1. Ce3Ru7Si6 (Cmmm): r2SCAN magnetization M 0.18 μB per atom